Within HSE, a Ge dangling bond back-bonded to three Ge atoms near the HfO2/Ge(001) interface (0.6 Å into the Ge from interface 2, the lower (001) face of Ge against HfO2) (remark: one site in one model; this method missed its lab check) is found to have an isotropic Ge-73 hyperfine coupling constant of the atom with the largest spin density, charge state 0 of -128.8 MHz.
Within HSE, an O vacancy near the interface of GeO2 on Ge(001) (0.1 Å into the amorphous GeO2 from interface 2, at a site bonded to 2 Ge) (remark: one site in one model; this method missed its lab check) is found to have an isotropic Ge-73 hyperfine coupling constant of the atom with the largest spin density, charge state -1 of -658.3 MHz.